Formula & Symmetry & System & Functional & Result \\
\hline
tetragonal Pt$_4$Mo & No. 87 & ε$_{biax}$ = +1% in the (001) plane & BLYP & DOS near E$_F$ (about ±0.2 eV) 1.032 states/eV per atom; strain energy E$_s$ 2.694 meV atom⁻¹; average in-plane stress (tensile positive) 2.610 GPa \\
tetragonal BiHfZn & No. 129 & - & r2SCAN & DOS near E$_F$ (about ±0.2 eV) 0.416 states/eV per atom \\